Simulation summary

According to HSE06 on r2SCAN geometries, a Ga atom (bonded to 4 O; 3.81 Å from the defect) at an O vacancy (charge +2; the missing O was bonded to 2 In and 1 Ga; nearest metals In at 2.3 Å, In at 2.5 Å, Ga at 3.0 Å, In at 3.2 Å and Ga at 3.4 Å) in amorphous InGaZnO4 (a-InGaZnO4) (remark: such values missed their lab check; a learned potential made the glass) has a ⁷¹Ga quadrupolar coupling constant C_Q of -6.9 MHz.